{"compound": "Mg-Sc-Ga compound MgScGa", "space_group": "F-43m, No. 216", "system": "(110) surface plane, 6.8 Å thick", "method": "r²SCAN", "calculated bandgap [eV]": 0.00}
{"compound": "FeCo2B (iron cobalt boride)", "system": "(010) surface slab, ~10 Å thick, outermost Co replaced by Mn", "method": "PBEsol+DMFT", "max. long-lived d moment (PM state) [μB]": 3.602, "max. d-shell μ_inst [μB]": 3.745}
{"compound": "(11-20) GaPbIO6 surface", "space_group": "P312, No. 149", "system": "10.3 Å thick", "method": "optPBE-vdW", "ionization potential [eV]": 7.37}
{"compound": "BN", "space_group": "F-43m", "system": "Co substituting for B, 12.5% Co", "method": "DD-RSH-CAM", "remark": "doubtful", "calculated widest band gap in the vicinity of the Fermi level [eV]": 2.682, "measured": "undoped BN (zincblende, F-43m): band gap 6.4 eV (300 K, indirect)"}
{"compound": "1T-HfTe2", "space_group": "P-3m1", "system": "Zr substituting for Hf, 1 in 9", "method": "rVV10", "near-Fermi-level density of states (DOS, window half-width ≈ 0.4 eV) [states/eV per atom]": 0.281}
{"compound": "Hg2Zn3Se3Te2", "space_group": "Cm", "system": "(010) surface, 4.2 Å film", "method": "HSE06", "ionization potential [eV]": 5.97}
{"compound": "Ca3YZr2N6 (calcium yttrium zirconium nitride)", "space_group": "C2/m, No. 12", "method": "GGA-PBEsol", "bulk modulus B [GPa]": 156}
{"compound": "mercuric selenide", "space_group": "P4_2/mnm, No. 136", "system": "Hg-site Ag, sublattice concentration 1/16", "method": "MACE-MPA-0+D3(BJ) (machine-learned potential)", "energy of substitution [eV]": 0.24}
{"compound": "GeSi7C7Sn", "space_group": "Cm, No. 8", "system": "neutral missing Si atom (site 4 of 7), relative to the pure elements, supercell of 48 atoms", "method": "optB88-vdW", "remark": "doubtful: it includes the strain energy of another functional's geometry", "energy of formation [eV]": 0.72}
{"compound": "TaAlN2 (tantalum aluminum nitride)", "space_group": "P3m1, No. 156", "method": "GGA-PBEsol", "remark": "without LO-TO splitting", "top zone-centre optical mode [cm^-1]": 677}
{"compound": "In6P2As3Sb", "space_group": "C2, No. 5", "method": "r²SCAN", "lattice parameter a [Å]": 6.118, "unit-cell edge length b [Å]": 18.32, "lattice parameter c [Å]": 6.116}
{"compound": "TaWSSe3", "space_group": "P-6m2, No. 187", "system": "neutral missing Se atom (site 3 of 3), relative to the pure elements, supercell of 36 atoms", "method": "PET-MAD-S 1.6 (machine-learned potential)", "remark": "doubtful: it includes the strain energy of another functional's geometry", "energy of formation [eV]": 3.49}